YFe6Co6 (Immm, no. 71) by r2SCAN + SOC → Y orbital moment for magnetization along the b axis -0.014 μ_B, orbital moment per Y atom (M ∥ c) -0.014 μ_B
LaIrC (P42/mmc, no. 131) by r2SCAN → hyperbolic spectral bandwidth Δ(ħω) 0.00 eV
Au2SiTe3 (Imm2, no. 44) by r2SCAN+rVV10 → V_zz at the Au nucleus 4.41 ×10²¹ V/m², EFG asymmetry (Au) 0.36, magnitude of the Au quadrupole coupling constant 58.3 MHz, highest zero-field quadrupole resonance frequency of the Au nuclei 29.7 MHz
GeSeS (P21/c, no. 14) by r2SCAN + SOC → electrical conductivity per relaxation time σ/τ of the undoped material at 900 K 5.3e-05 ×10¹⁸ per Ω m s
Ti3NbS6 (R-3, no. 148) by r2SCAN → Weiss temperature 1.7 K
PtCu4Au2 (I4/mmm), 197Au Mössbauer spectrum by r2SCAN → quadrupolar splitting for Au -2.68 mm/s, V_zz at the Au nucleus -23.5 ×10²¹ V/m², EFG asymmetry (Au) 0.69
Cs2OsI2Cl4 (I4/mmm), 189Os Mössbauer spectrum by r2SCAN+rVV10 → e²qQ for Os 24.02 mm/s, V_zz at the Os nucleus 33.7 ×10²¹ V/m², EFG asymmetry (Os) 0.17
C4H8Cl2CoO2 (C2/c), at 300 K by r2SCAN+rVV10 → cutoff frequency for 90% of the phonon heat transport 175 cm⁻¹